[r2SCAN] La₃Au₂Ga₃ (No. 63): calculated band gap including spin-orbit coupling = 0.00 eV
[r2SCAN] Y₃Ir₂Ga₉ (No. 71): calculated band gap including spin-orbit coupling = 0.00 eV
[r2SCAN+rVV10] MgSn₂As₂ (No. 166): calculated band gap including spin-orbit coupling = 0.00 eV
[r2SCAN] HfZrIn2 (Cmmm): calculated band gap including spin-orbit coupling = 0.00 eV
[r2SCAN] NbRuPdPt (No. 47): calculated band gap including spin-orbit coupling = 0.00 eV
[r2SCAN+rVV10] K₄La₃YTe₈ (No. 166): calculated band gap including spin-orbit coupling = 1.53 eV
[r2SCAN] Sr₂Au₃Zn₄Sn (No. 115): calculated band gap including spin-orbit coupling = 0.00 eV
[r2SCAN] Au₇Zn₃Ga (No. 12): calculated band gap including spin-orbit coupling = 0.00 eV
[r2SCAN] InGa₄Bi (No. 216): calculated band gap including spin-orbit coupling = 0.00 eV
[HSE06] ordered SrHf₀.₂₅Ti₀.₇₅O₃ (No. 65): calculated band gap including spin-orbit coupling = 3.39 eV
[r2SCAN+rVV10] RbCuTiTe2Se (P21/m): calculated band gap including spin-orbit coupling = 0.00 eV
[HSE06] BiSnTe2 (Cmcm): calculated band gap including spin-orbit coupling = 0.00 eV
[r2SCAN] Mg₂Pt₃CuSi₄ (No. 115): calculated band gap including spin-orbit coupling = 0.00 eV
[r2SCAN] Ta₆WRu₃ (No. 11): calculated band gap including spin-orbit coupling = 0.00 eV
[r2SCAN] L10 PdAu: calculated band gap including spin-orbit coupling = 0.00 eV
[HSE06] Na2CaZnBi2 (Pmc21): calculated band gap including spin-orbit coupling = 0.00 eV